Computed values

[mBEEF] Ac2HfN2O2 (I4/mmm) (remark: doubtful): hole effective mass (harmonic mean over directions) = 0.375 m₀
[GGA-PBEsol] AlTiTaO6 (P42nm): hole effective mass (harmonic mean over directions) = 1.914 m₀